AlCo2Mo (Fm-3m, no. 225), (110) face, 6.2 Å film by PBEsol → calculated Eg 0.00 eV
Cd5SSe3Te (Cm) by N12-SX → calculated largest Eg near the Fermi energy 0.835 eV, calculated energy separation between the highest filled and lowest empty states 0.835 eV
AgFe2S3 (Cmce, no. 64), cadmium atom occupying a silver lattice site, 1 in 4 by PBEsol → substitutional energy -0.34 eV
CrTa5 (Cmmm, no. 65) by HSE06 → calculated Eg 0.00 eV
Rh3Se8 (R-3, no. 148), gallium atom occupying a rhodium lattice site, 1 in 9 by r2SCAN → N(E) within ~0.4 eV of EF 0.350 states/eV per atom
IrLaZn (Pnma, no. 62), (010) face, 8.3 Å film by r2SCAN+SOC (remark: doubtful: it includes the strain energy of another functional's geometry) → specific surface energy 1.16 J/m^2
Sr2MgRhO6 (R-3) by PBEsol (remark: not the ground state) → N(E) within ~0.4 eV of EF 0.502 states/eV per atom, degree of spin polarisation around EF -2.93 %, largest on-site spin moment 0.920 μ_B
O8W3 (P2/c, no. 13) by rev-vdW-DF2 → N(E) within ~0.4 eV of EF 0.426 states/eV per atom